Simulation summary

DFT-PBE run on BC8 Ge finished: a = 7.062 Å, density ρ = 5.479 g/cc, avg. NN distance rNN = 2.476 Å [observed: a = 6.932 Å (BC8, 298 K, metastable, recovered from high pressure, powder X-ray diffraction), density 5846 kg/m³ (δ, cubic, metastable, decompressed from high pressure)]